Calculated properties

According to RPBE, cubic BAs in F-43m has an ωTO(Γ) of 670 cm^-1. Experiment gives BAs (F-43m) a zone-centre TO phonon of 695 cm⁻¹ (zinc blende, Raman scattering). At the HSEsol level, olivine-type lithium nickel phosphate (remark: the highest polar mode's) shows an ωTO(Γ) of 1173 cm^-1. According to AM05, alpha-Sn in Fd-3m has an ωTO(Γ) of 179 cm^-1 and a LO(Γ) frequency of 179 cm^-1. Measurements on Sn (Fd-3m) find a zone-centre TO phonon of 197 cm⁻¹ (α, 300 K) and a zone-centre LO phonon of 6 THz (α (diamond type)). At the r2SCAN+D4 level, spinel zinc gallate in #227 (remark: the highest polar mode's) shows an ωTO(Γ) of 566 cm^-1. According to PET-MAD, harmonic, on a structure that the potential relaxed and DFT didn't, B1 potassium iodide has an ωTO(Γ) of 102 cm^-1. Experimentally, it has a zone-centre TO phonon of 12.2 meV. At the BEEF-vdW level, zinc-blende cadmium telluride in #216 shows an ωTO(Γ) of 127 cm^-1. As measured, it has a zone-centre TO phonon of 139 cm⁻¹ (single crystal, 293 K, polished on cloth, infrared reflectivity). At the rev-vdW-DF2 level, TlCl in Pm-3m shows an ωTO(Γ) of 55.5 cm^-1. Experiment gives it a zone-centre TO phonon of 63.7 cm⁻¹ (single crystal, 298 K). At the r2SCAN0 level, NaCl-type potassium bromide shows an ωTO(Γ) of 116 cm^-1. As measured, it has a zone-centre TO phonon of 113 cm⁻¹ (infrared reflectivity oscillator fit). According to OFR2, rock-salt lead sulfide has an ωTO(Γ) of 65.6 cm^-1. As measured, it has a zone-centre TO phonon of 67 cm⁻¹ (NaCl type, 77 K). According to SCAN, rock-salt potassium chloride in #225 has an ωTO(Γ) of 151 cm^-1. In the lab, it shows a zone-centre TO phonon of 141 cm⁻¹. According to LAK, cubic strontium fluoride in #225 has an ωTO(Γ) of 240 cm^-1. In the lab, it shows a zone-centre TO phonon of 224 cm⁻¹ (fluorite, 100 K). According to r2SCAN+D4, rubidium cobalt fluoride in #221 (remark: the highest polar mode's) has an ωTO(Γ) of 391 cm^-1.